## NbAg2Au (I4/mmm)
PBEsol+SOC results
density of states within about 0.2 eV of the Fermi energy: 0.521 states/eV per atom

## LaSn2Ge2 (P-3m1, No. 164)
r2SCAN+SOC results
density of states within about 0.2 eV of the Fermi energy: 0.546 states/eV per atom

## CdVPd2 (P4/mmm, No. 123)
HISS results
density of states within about 0.2 eV of the Fermi energy: 0.408 states/eV per atom
mean magnitude of the group velocity on the Fermi surface: 5.940 10⁵ m/s

## C15 TiCo2 (Fd-3m), +1.8% shear strain between [001] and [110]
HSE06 results
density of states within about 0.2 eV of the Fermi energy: 0.956 states/eV per atom
total energy per atom referenced to zero strain: -0.273 meV/atom
σ_shear: 1.151 GPa

## Ti2VSi3 (Amm2, No. 38), (100)-plane biaxial strain: -1.6%
r2SCAN results
density of states within about 0.2 eV of the Fermi energy: 0.509 states/eV per atom
total energy per atom referenced to zero strain: 4.349 meV/atom
half-trace of the in-plane stress tensor (compression negative): -3.462 GPa

## ZrNi2P2 (I4/mmm, No. 139), (100)-plane biaxial strain: +1%
HSE06 results
density of states within about 0.2 eV of the Fermi energy: 0.186 states/eV per atom
total energy per atom referenced to zero strain: 2.879 meV/atom
half-trace of the in-plane stress tensor (compression negative): 3.594 GPa

## Nb5W2 (R-3m, No. 166)
r2SCAN results
density of states within about 0.2 eV of the Fermi energy: 0.961 states/eV per atom

## Hf3C (Immm, No. 71)
r2SCAN results
density of states within about 0.2 eV of the Fermi energy: 0.732 states/eV per atom
mean magnitude of the group velocity on the Fermi surface: 3.432 10⁵ m/s

## gamma′-TiCo3, ε_biax = -3.6% in the (111) plane, all other strains zero
r2SCAN results
remark: doubtful
density of states within about 0.2 eV of the Fermi energy: 0.787 states/eV per atom
mean magnitude of the group velocity on the Fermi surface: 2.985 10⁵ m/s
spin polarization ratio near the Fermi energy: -91.01 %
max. atomic spin moment ms: 1.219 μB
total energy per atom referenced to zero strain: 52.26 meV/atom
half-trace of the in-plane stress tensor (compression negative): -22.21 GPa

## Ta2Nb3VC3 (P3m1, No. 156)
PBEsol results
density of states within about 0.2 eV of the Fermi energy: 0.384 states/eV per atom
Voigt–Reuss–Hill shear modulus: 101.7 GPa
isotropic Young's modulus in the Voigt–Reuss–Hill (VRH) scheme: 267.8 GPa
elastic stiffness c11: 451.5 GPa
elastic stiffness c12: 152.2 GPa
elastic stiffness c13: 128.3 GPa

## MnFe2Si3 (Cmmm, No. 65), in the unit cell of MnFe2Ge3
HSE03 results
density of states within about 0.2 eV of the Fermi energy: 0.352 states/eV per atom
spin polarization ratio near the Fermi energy: 1.76 %
max. atomic spin moment ms: 3.691 μB

## Mn2AlPb (I4mm)
PBEsol results
density of states within about 0.2 eV of the Fermi energy: 0.777 states/eV per atom
mean magnitude of the group velocity on the Fermi surface: 1.749 10⁵ m/s
Voigt–Reuss–Hill shear modulus: 68.58 GPa
isotropic Young's modulus in the Voigt–Reuss–Hill (VRH) scheme: 174.0 GPa
elastic stiffness c11: 264.7 GPa
elastic stiffness c12: 51.77 GPa

## TiPt3In2 (P4/mmm), on the lattice of TiRh3In2
HSE12s results
density of states within about 0.2 eV of the Fermi energy: 0.345 states/eV per atom

## Sc4Co (I4/m, No. 87)
WC results
density of states within about 0.2 eV of the Fermi energy: 1.242 states/eV per atom

## Zn3Cd (Pm-3m)
r2SCAN results
density of states within about 0.2 eV of the Fermi energy: 0.307 states/eV per atom
Drude ħω_p (rms average over x, y and z): 11.31 eV
product of resistivity and electron mean free path, averaged over directions: 6.228 10⁻¹⁶ Ω m²

## MgAg2Al2 (C2/m), +3.6% biaxial strain in the (001) plane, other dimensions held
PBEsol results
density of states within about 0.2 eV of the Fermi energy: 0.250 states/eV per atom
half-trace of the in-plane stress tensor (compression negative): 6.582 GPa